An In atom (bonded to 5 O; to 6 O without the defect; 3.93 Å from the defect) at an O vacancy holding two H (charge 0; as two H on metals; the missing O was bonded to 1 In, 1 Ga and 1 Zn; nearest metals Zn at 2.1 Å, In at 2.1 Å, Zn at 2.7 Å, Ga at 3.0 Å and Ga at 3.1 Å) in amorphous InGaZnO4 (cooled at 3 K/ps) was studied in HSE06 on r2SCAN geometries (remark: such values missed their lab check, which had only other elements; a learned potential made the glass; the sign means little, as η is near 1), where its indium-115 quadrupolar coupling C_Q equals -314 MHz.
An In atom (bonded to 6 O at 2.10 to 2.32 Å) in amorphous In-Ga oxide (In:Ga = 1:1) (defect-free, quenched sample 1) was studied in r2SCAN with semicore states (remark: such values missed their lab check, which had only other elements; a learned potential made the glass), where its indium-115 quadrupolar coupling C_Q equals 261 MHz.
An In atom (bonded to 5 O; 2.96 Å from the defect) at an O vacancy holding one H (charge -1; as H on metal; the missing O was bonded to 2 Ga and 1 Zn; nearest metals In at 1.8 Å, Zn at 2.1 Å, Ga at 2.7 Å, In at 3.0 Å and Ga at 3.1 Å) in amorphous mixed oxide of indium, gallium and zinc in the atomic proportions 1:1:2 was studied in LAK on r2SCAN geometries (remark: such values missed their lab check, which had only other elements; a learned potential made the glass; it may ionize in a larger cell; metals trap two of the electrons, and in HSE06 such forms are almost never as stable as charge +1; the sign means little, as η is near 1), where its indium-115 quadrupolar coupling C_Q equals -234 MHz.
An In atom (neighbours O at 2.12, 2.30, 2.30, 2.35 and 2.35 Å; H at 1.74 Å; nearest metal In at 3.01 Å; 1.74 Å from the defect) at interstitial H (charge -1; as H on metal; nearest metals In at 1.7 Å, In at 2.1 Å, In at 3.1 Å, In at 3.5 Å and Ga at 4.0 Å) in amorphous mixed oxide of indium, gallium and zinc in the atomic proportions 3:1:1 was studied in r2SCAN (remark: such values missed their lab check, which had only other elements; a learned potential made the glass; usually not the lowest form at this charge; includes a lasting rearrangement of the glass), where its indium-115 quadrupolar coupling C_Q equals -434 MHz and its EFG asymmetry parameter η equals 0.29.
An In atom (bonded to 5 O; to 6 O without the defect; 2.47 Å from the defect) at an O vacancy (charge 0; the missing O was bonded to 3 In; nearest metals In at 1.5 Å, In at 2.1 Å, In at 2.5 Å, Zn at 2.8 Å and Zn at 3.3 Å) in amorphous In-Ga-Zn oxide (In:Ga:Zn = 4:2:3) was studied in r2SCAN (remark: such values missed their lab check, which had only other elements; a learned potential made the glass), where its indium-115 quadrupolar coupling C_Q equals 275 MHz and its EFG asymmetry parameter η equals 0.38.
An In atom (bonded to 4 O; to 5 O without the defect; 2.70 Å from the defect) at an O vacancy holding two H (charge +2; as one H on metal and a hydroxyl; the missing O was bonded to 4 In; nearest metals In at 2.0 Å, In at 2.3 Å, In at 2.4 Å, In at 2.7 Å and In at 3.6 Å) in amorphous In-Ga-Zn oxide (In:Ga:Zn = 2:1:1) was studied in r2SCAN (remark: such values missed their lab check, which had only other elements; a learned potential made the glass), where its indium-115 quadrupolar coupling C_Q equals -253 MHz and its EFG asymmetry parameter η equals 0.37.
Within LAK on r2SCAN geometries, an In atom (bonded to 5 O at 2.08 to 2.28 Å) in amorphous mixed oxide of indium, gallium and zinc in the atomic proportions 4:1:1 (quenched structure 2, no defects) (remark: such values missed their lab check, which had only other elements; a learned potential made the glass; the sign means little, as η is near 1) is found to have an indium-115 quadrupolar coupling C_Q of -157 MHz.
An In atom (bonded to 6 O and 1 H; to 6 O without the defect; 2.02 Å from the defect) at interstitial H (charge -1; as H on metal; nearest metals In at 1.8 Å, In at 2.0 Å, In at 2.2 Å, In at 3.0 Å and In at 3.4 Å) in amorphous In2O3 was studied in LAK on r2SCAN geometries (remark: such values missed their lab check, which had only other elements; a learned potential made the glass; usually not the lowest form at this charge; includes a lasting rearrangement of the glass), where its indium-115 quadrupolar coupling C_Q equals -249 MHz.
An In atom (bonded to 5 O at 2.07 to 2.28 Å) (the higher in coupling of 2 such) in amorphous mixed oxide of indium, gallium and zinc in the atomic proportions 10:1:1 (quenched structure 1, no defects) was studied in r2SCAN (remark: such values missed their lab check, which had only other elements; a learned potential made the glass), where its indium-115 quadrupolar coupling C_Q equals 227 MHz and its EFG asymmetry parameter η equals 0.20.
Within r2SCAN, an In atom (bonded to 6 O; 3.87 Å from the defect) at an O vacancy (charge 0; the missing O was bonded to 3 In; nearest metals In at 1.8 Å, In at 1.8 Å, In at 2.1 Å, Ga at 3.6 Å and Zn at 3.7 Å) in amorphous mixed oxide of indium, gallium and zinc in the atomic proportions 3:1:2 (remark: such values missed their lab check, which had only other elements; a learned potential made the glass; the sign means little, as η is near 1) is found to have an indium-115 quadrupolar coupling C_Q of -172 MHz and an EFG asymmetry parameter η of 0.90.
Within LAK on r2SCAN geometries, an In atom (bonded to 5 O; 3.60 Å from the defect) at an O vacancy holding one H (charge -1; as H on metal; the missing O was bonded to 3 In and 1 Zn; nearest metals In at 1.7 Å, Zn at 2.1 Å, In at 2.5 Å, In at 2.6 Å and In at 3.4 Å) in amorphous mixed oxide of indium, gallium and zinc in the atomic proportions 5:1:3 (remark: such values missed their lab check, which had only other elements; a learned potential made the glass; it may ionize in a larger cell; metals trap two of the electrons, and in HSE06 such forms are almost never as stable as charge +1) is found to have an indium-115 quadrupolar coupling C_Q of -172 MHz.
An In atom (bonded to 6 O at 2.06 to 2.28 Å) in amorphous mixed oxide of indium, gallium and zinc in the atomic proportions 3:2:1 (quenched structure 1, no defects) was studied in HSE06 on r2SCAN geometries (remark: such values missed their lab check, which had only other elements; a learned potential made the glass), where its indium-115 quadrupolar coupling C_Q equals 206 MHz.
An In atom (bonded to 6 O; 3.86 Å from the defect) at interstitial H (charge -1; as a hydroxyl; nearest metals Zn at 2.3 Å, Zn at 2.3 Å, Zn at 2.4 Å, Zn at 2.5 Å and Zn at 2.7 Å) in amorphous ternary oxide containing indium and zinc in a mole ratio of 1 to 3 was studied in HSE06 on r2SCAN geometries (remark: such values missed their lab check, which had only other elements; a learned potential made the glass; it may ionize in a larger cell; metals trap two of the electrons, and in HSE06 such forms are almost never as stable as charge +1; includes a lasting rearrangement of the glass), where its indium-115 quadrupolar coupling C_Q equals 65 MHz.